Calculated properties

4H-silicon carbide (P63mc), complex of Sc substituting for Si and Mg substituting for Si, 4H polytype, charge +1, spin 2, on the hexagonal site of Si and the quasi-cubic site of Si, about Cs symmetry, nucleus: Si with 4 C at 1.86 to 1.89 Å, 5.98 Å from the atom with the most spin, mean of 2 alike by DD-PBE0 on HSE06 geometries (remark: the ground state is unsure; the isotropic part lacks core polarization) -> Fermi-contact hyperfine coupling a for silicon-29 7.05 MHz, axial component b of the ²⁹Si hyperfine tensor (A∥ = a + 2b) -0.49 MHz
diamond cubic Si (Fd-3m), Au on Si's site next to In on Si's site, charge -1, spin 1/2, about Cs symmetry, nucleus: Si with 3 Si at 2.33 to 2.36 Å and 1 In at 2.54 Å, 4.57 Å from the atom with the most spin, mean of 2 alike by r²SCAN on HSE06 geometries (remark: the isotropic part lacks core polarization) -> Fermi-contact hyperfine coupling a for silicon-29 -12.7 MHz, axial component b of the ²⁹Si hyperfine tensor (A∥ = a + 2b) -4.10 MHz